Computed values

r2SCAN+D3(BJ)+SOC predicts that a 2D slab of Bi5SbS3Te6 [Cm, No. 8] (1 layer) (remark: doubtful) has an electron affinity of 4.85 eV.
r2SCAN gives a neutral selenium vacancy in a sheet of bismuth selenobromide (36-atom cell, from the pure elements) an energy of formation of 2.14 eV.
HSE06 predicts that the YTaN2(10-10) surface [R-3m, No. 166] (5.6 Å film) has a density of states within about 0.2 eV of the Fermi energy of 0.279 states/eV per atom.
SevenNet-0 (machine-learned potential) predicts that VCo4Al5 [P4/mmm, No. 123] has a volume per atom of 12.3 Å^3/atom.
optB86b-vdW predicts that antimony replacing manganese in Y2ZnMnO6 [C2/m, No. 12] (1 in 4) (remark: doubtful: it includes the strain energy of another functional's geometry) has an energy of substitution of 2.25 eV.
HSE06 gives the LiTbSe2(11-20) surface [R-3m, No. 166] (8.1 Å film) an IP of 5.25 eV.
HSE06 gives a neutral interstitial lithium atom in Mg3In2SnO8 [Cm, No. 8] (28-atom cell, from the pure elements) (remark: doubtful: it includes the strain energy of another functional's geometry) an energy of formation of 0.30 eV.
PBEsol gives the MgPdAuZn(110) surface [F-43m, No. 216] (6.6 Å film) a specific surface energy of 1.12 J/m2.
PBEsol gives a neutral molybdenum vacancy in Mo2GaB [P6_3/mmc, No. 194] (32-atom cell) a density of states within about 0.4 eV of the Fermi energy of 0.455 states/eV per atom.
HSE06 predicts that the HfTa2Nb2(0001) surface [R-3m, No. 166] (9.5 Å film) (remark: doubtful: it includes the strain energy of another functional's geometry) has a specific surface energy of 2.76 J/m2.
r2SCAN gives the Hf3Zr2CN4(110) surface [I4/mmm, No. 139] (6.8 Å film) (remark: doubtful: it includes the strain energy of another functional's geometry) a specific surface energy of 1.61 J/m2.
B3LYP predicts that calcium replacing magnesium in Rb2MgZn2Se4 [C2/m, No. 12] (1 in 4) has a calculated maximum bandgap in the neighbourhood of the Fermi energy of 2.998 eV and a calculated energy gap between occupied and unoccupied states of 2.998 eV.
r2SCAN-L gives La7Pt28Al19Sn2 [P-1] (middle pair) a density of states within about 0.4 eV of the Fermi energy of 0.304 states/eV per atom.
SevenNet-0+D3(BJ) (machine-learned potential) predicts that Ba4AgAuO4F2 [C2/m, No. 12] has a formation energy per atom of -2.34 eV atom⁻¹.
HSE06 predicts that the vanadium(III) oxyfluoride(001) surface [P4_12_12, No. 92] (9.1 Å film) has a calculated electronic band gap of 2.16 eV.
PBEsol gives a neutral germanium-on-silicon antisite in ordered Ge0.8Si0.2 [I4_1/amd, No. 141] (50-atom cell, Si-rich) an energy of formation of -0.05 eV.
PBEsol gives the Fe5Pt2PdNi2(110) surface [P4/mmm, No. 123] (5.6 Å film) a vacuum work function of 4.92 eV.
r2SCAN+SOC gives cadmium replacing silver in LaAgOSe [P4/nmm, No. 129] (1 in 8) an energy of substitution of 0.84 eV.
PBEsol+U gives the LiTiSi2O6 clinopyroxene(001) surface [C2/c, No. 15] (9.9 Å film) a net magnetic moment μ of 0.00 Bohr magnetons per atom.
r2SCAN gives a neutral yttrium vacancy in CaYZn4 [Immm, No. 71] (24-atom cell) an avg. 1NN radial relaxation around the defect (+ outward, − inward) of -0.015 Å and a largest displacement magnitude among host-lattice atoms of 0.089 Å.
N12 gives the lutetium niobate(001) surface [C2/m, No. 12] (13.5 Å film) an electron affinity of 4.02 eV.
PBEsol predicts that the (010) surface of SnSi3CGe3 [Amm2] (8.2 Å film) has a specific surface energy of 0.51 J/m2.
PBEsol predicts that the Mn2Te3(10-11) surface [P6_3/mcm, No. 193] (6.1 Å film) has a specific surface energy of 0.48 J/m2.
PBEsol predicts that the Rh3Cu(100) surface [I4/mmm, No. 139] (3.7 Å film) has a specific surface energy of 2.49 J/m2.
r2SCAN predicts that a (110) surface slab of TiNb (about 14 Å thick, with Fe for the outermost Nb) (remark: doubtful) has a net magnetic moment μ of 0.22 Bohr magnetons per atom.
PBEsol gives the IrPdCuGa(110) surface [F-43m, No. 216] (6.3 Å film) a calculated electronic band gap of 0.00 eV.
HSE06 predicts that the (100) surface of Zr2ZnIn [I4/mmm] (8.7 Å film) has a density of states within about 0.2 eV of the Fermi energy of 0.731 states/eV per atom.
PBEsol predicts that a neutral cobalt-on-iron antisite in NbFeCo4 [F-43m, No. 216] (24-atom cell) has an avg. 1NN radial relaxation around the defect (+ outward, − inward) of -0.011 Å and a largest displacement magnitude among host-lattice atoms of 0.026 Å.
LDA gives calcium replacing yttrium in YGa5Al [P4/mmm, No. 123] (25% Ca) a density of states within about 0.4 eV of the Fermi energy of 0.369 states/eV per atom.
HISS+SOC gives SrRh2Ga2 [I4/mmm] a density of states within about 0.2 eV of the Fermi energy of 0.207 states/eV per atom.
PET-OMat-S (machine-learned potential) gives the Co6Ga5Ge(010) surface [Cmmm, No. 65] (18.1 Å film) a specific surface energy of 1.14 J/m2.
PBEsol gives the Nb7Ru(100) surface [I4/mmm, No. 139] (6.9 Å film) a density of states within about 0.2 eV of the Fermi energy of 1.157 states/eV per atom.